{"formula": "NiAl (CsCl prototype), Σ5 (310)[001] symmetric tilt GB, Ti on Ni site", "case": "energetically preferred site, 0.78 nm² of boundary area per solute atom", "xc": "DFT (r2SCAN)", "shortest Ti-Al distance from the solute [angstrom]": 2.64, "shortest Ti-Ni distance from the solute [angstrom]": 2.65, "μ_Hirshfeld(Ti solute) [μ_B]": 0.52, "Voronoi cell volume of the Ti solute [Å^3]": 14.9}